HISS predicts that a vacancy of O next to a vacancy of O in InGaZnO4 (space group P2/m) (with its cations ordered, on the O site with 3 In + 1 Zn neighbours at a mean 2.12 Å and the O site with 3 In + 1 Zn neighbours at a mean 2.12 Å, net spin 1 μB at charge +1 and 0 μB at charge 0, in a metastable form at charge 0) (remark: one charge is never the lowest (negative U); such barriers missed their lab check, and real ones can be far lower) has a height of the crossing point above the initial-state minimum in the configuration coordinate diagram, electron capture at q = +1 of 0.15 eV, a non-radiative electron-capture barrier by Marcus theory, starting from charge state +1 of 0.14 eV, a classical activation energy for hole capture at charge 0, from the CC diagram of 1.86 eV and an activation barrier for capture of a hole at charge 0, Marcus model of 1.62 eV.